Computed values

Compound & Case & Method & Remark & E$_t$ − E$_v$ (0/-1), a-InGaZnO$_4$ [eV] & E$_t$ − E$_v$ (0/-2), a-InGaZnO$_4$ [eV] & E$_t$ − E$_v$ (-1/-2), a-InGaZnO$_4$ [eV] \\
\hline
substitutional C on an O site near the amorphous Al$_2$O$_3$/amorphous InGaZnO$_4$ interface & 0.1 Å into the a-InGaZnO$_4$ from interface 2 & TASK & one site in one model; one charge is only metastable; the glass itself may hold the carrier; the same calculation in HSE06 missed its lab check & 2.76 & 2.64 & 2.53 \\